Simulation summary

- clean Al(110) surface after addition of 6.7 O/nm², recoil ejection of Al from the surface, outward normal recoil of Al (7 Al-Al, 4 Al-O surface bonds, depth 1.75 Å below the top atom), cell area 0.90 nm², 0 K: r²SCAN mean aluminum-aluminum bond length to the surface before the kick 2.87 Å, mean length of its Al-O bonds to the surface before the kick 1.92 Å, atoms-in-molecules (AIM) charge on the kicked Al before the impulse 2.34 e, mean Bader charge on the bonded Al neighbors before the kick 0.98 e, mean Bader charge on the bonded O neighbors before the kick -1.70 e